Computed values

Crystal  Symmetry  Method  VB spin splitting [meV]  Linear spin-splitting coefficient for holes [eV Å]  Conduction-electron spin splitting [meV]  Spin-splitting strength α in the conduction band [eV Å]
francium rubidium hydride (Fr2Rb3H5)  #12  r2SCAN+SOC  0.00  0.00  0.00  0.00